DFT results

Al at the Σ11 (113) symmetric tilt boundary about [1-10] in fcc Rh, solute coverage of 1.19 nm⁻² by r2SCAN (remark: this method missed its lab check) -> strongest-binding-site segregation energy, relative to the most stable site in bulk Rh (negative if bound) -0.10 eV